Task: estimate the transition-state theory on optB88-vdW//r2SCAN+rVV10 result for bis(cyclopentadienyl)dimethylhafnium adsorbed on a full inhibitor layer of 3-hexyne (bound by hexyne → C6H9* + ½ H2; 3.2 per nm²), less one molecule per cell, on clean ruthenium (0001) surface (supercell area of 1.57 nm²) (remark: not checked against measurements; with estimated vibrations).
Answer: log10 of the rate constant of molecular desorption in s⁻¹ (150 °C) 10.4, log10 of the rate constant of molecular desorption in s⁻¹ (250 °C) 11.9 and log10 of the rate constant of molecular desorption in s⁻¹ (350 °C) 12.8